Computed values

crystal & symmetry & system & theory & result \\
\hline
CuGaSe$_{2}$ & P3m1, No. 156 & Zn on the Ga site, 1 in 9 & PBEsol & DOS within ~0.4 eV of E$_{F}$ 0.173 states/eV per atom \\
ordered Zr$_{0.5}$Ti$_{0.5}$S$_{3}$ & Pm, No. 6 & - & LDA & Hill shear modulus 27.27 GPa; Hill Young's modulus E$_{H}$ 69.07 GPa; Poisson's ratio (Voigt–Reuss–Hill average) 0.266 \\
orthorhombic ZnSb & Pbca, No. 61 & - & PBE0@PBE & calculated minimum direct band gap 1.526 eV \\
antifluorite Li2Se & Fm-3m & (110) surface, 8.5 Å film & r²SCAN & VBM depth below vacuum 5.49 eV \\